Simulation summary

When LaSTe2 in Cmcm is calculated with optB88-vdW, the energy of formation is -1.41 eV/atom.
We ran SCAN on a (110) slab of O5Sc2Sr2 in C2/m (7.7 Å film) (remark: doubtful: it includes the strain energy of another functional's geometry) and found that its surface energy is 1.15 J/m2.
We ran PET-OMat-S (machine-learned potential) on AsNpS in P4/nmm and found that its energy of formation is -1.12 eV/atom.
We ran optPBE-vdW on a (11-20) slab of KSe2V in P63/mmc (6.9 Å film) (remark: doubtful: it includes the strain energy of another functional's geometry) and found that its surface energy is 0.48 J/m2.